Simulation summary

Task: estimate the r2SCAN + Landauer transport result for two hcp ruthenium(10$\bar{1}$0) electrodes joined by 6.9 carbon atoms per square nanometre (bottom layer named first, in-plane close-packed directions parallel) (remark: this method missed its lab check on sharp joins of pure metals; an idealized interface; it has moments that may be an artifact).
Answer: area-specific resistance 0.742 fΩ m², mean reflection coefficient for electrons 51.2 % and ballistic Landauer conductance per unit area 0.6900 ×10¹⁵ S/m²

Task: estimate the LAK + Landauer transport result for the Σ41 (540)[001] symmetric tilt grain boundary in CsCl-type RhAl (remark: the same calculation in r2SCAN missed its lab check on pure metals' clean boundaries; a lower structure may exist).
Answer: area-specific resistance 1.66 fΩ m², mean reflection coefficient for electrons 40.1 % and ballistic Landauer conductance per unit area 0.2419 ×10¹⁵ S/m²

Task: estimate the LAK + Landauer transport result for the Σ29 (423)[11-2] symmetric tilt grain boundary in fcc Cu (remark: the same calculation in r2SCAN missed its lab check).
Answer: area-specific resistance 0.261 fΩ m², mean reflection coefficient for electrons 22.7 % and ballistic Landauer conductance per unit area 0.8711 ×10¹⁵ S/m²

Q: What does LAK + Landauer transport give for the CsCl-type NiAl(110) / CsCl-type RuAl(110) junction (bottom-up, ≤ 2.1% lattice strain, aligned close-packed directions) (remark: the same calculation in r2SCAN missed its lab check on sharp joins of pure metals; an idealized interface)?
A: The area-specific resistance is 1.40 fΩ m², the mean electron reflection coefficient for incidence from the bottom NiAl layer is 56.1 %, the averaged electron reflection probability from the overlying RuAl side is 67.4 % and the ballistic Landauer conductance per unit area is 0.4398 ×10¹⁵ S/m².